ordered In0.25Ga0.75P in R3m, No. 160 was studied in DFT-PBE, where its cell length a equals 3.971 Å, its c equals 39.04 Å, its mass density equals 4.185 g/cc, its mean NN distance equals 2.401 Å, its shortest P nearest-neighbour distance equals 2.373 Å and its longest center-to-vertex distance in the P coordination polyhedron equals 2.570 Å.

Within DFT-PBEsol, Ni6FeMn in P4/mmm, No. 123 ((100) biaxial strain, ε = +1%) is found to have a c of 7.073 Å, a mass density of 8.890 g/cc, a mean NN distance of 2.459 Å, a shortest Fe nearest-neighbour distance of 2.453 Å, a longest center-to-vertex distance in the Fe coordination polyhedron of 2.481 Å and a perpendicular strain ε_⊥ along the (100) normal of -1.130 %.

Ta2Si in I4/mcm, No. 140 was studied in DFT-PBE (remark: without LO-TO splitting), where its highest Γ-point phonon frequency equals 422 cm-1.

WVSe2Te2 in P-6m2 (spins alternating (10-10) planes) was studied in rev-vdW-DF2, where its net spin moment equals 0.00 Bohr magnetons per atom.